Calculated properties

crystal	case	method	remark	indium 3d core-level binding energy minus its mean value in the film without defects [eV]
amorphous In-Ga-Zn oxide (In:Ga:Zn = 10:1:1)	In atom (neighbours O at 2.06, 2.06, 2.06, 2.10 and 2.40 Å; nearest metal In at 3.17 Å; 2.39 Å from the defect) at an O vacancy (charge +2; the missing O was bonded to 3 In; nearest metals In at 1.7 Å, In at 2.3 Å, In at 2.4 Å, In at 3.1 Å and In at 3.3 Å)	LAK ΔSCF on r2SCAN geometries	not checked against measurements; a learned potential made the glass; includes a lasting rearrangement of the glass; without the cell's charged background, about 0.2 eV higher per unit of positive charge	-0.09